First-principles data

[r2SCAN] hcp Ru Σ7 (0001) twist grain boundary containing Ti, substituting for Ru 3.2 Å from the boundary plane, one solute atom per 1.33 nm² (remark: this method missed its lab check): segregation energy ΔE_seg from a bulk Ru substitutional site (negative if bound) = 0.04 eV